We ran r2SCAN+rVV10 on Ti5MnPt6 (space group Immm) and found that its average DOS within approximately ±0.4 eV of the Fermi level is 0.729 states/eV per atom, its electron spin polarization in an energy window around E_F is 1.16 % and its maximum atom-resolved spin moment is 4.012 μB.